Computed values

LDA predicts that the (110) facet of InRbPo (space group No. 63) (8.9 Å film) has a valence band maximum below the vacuum level of 4.2 eV. optB88-vdW gives a 2D slab of SnIrS$_{4}$ (space group No. 10) (2 layers) a valence band maximum below the vacuum level of 5.9 eV. HSE06 predicts that the (010) surface of GaO (space group Immm) (9.9 Å film) has a valence band maximum below the vacuum level of 5.8 eV. GGA-PBEsol gives the (110) facet of zinc-blende AlAs (space group No. 216) (4.0 Å film) a valence band maximum below the vacuum level of 5.7 eV. When AlAs (F-43m) is measured, the ionisation energy is 6 eV. rVV10 predicts that a 2D slab of Al$_{2}$GaTe$_{3}$ (space group No. 12) (2 layers) has a valence band maximum below the vacuum level of 5.1 eV. rev-vdW-DF2 predicts that a 2D slab of Mo$_{2}$WSe$_{6}$ (space group No. 8) (1 layer) has a valence band maximum below the vacuum level of 5.5 eV. GGA-PBEsol predicts that the (101) facet of Zr$_{2}$La$_{2}$O$_{5}$Te$_{2}$ (space group No. 139) (12.2 Å film) has a valence band maximum below the vacuum level of 3.3 eV. optB86b-vdW gives the (010) facet of Li$_{3}$BrI$_{2}$ (space group No. 44) (13.1 Å film) a valence band maximum below the vacuum level of 6.8 eV.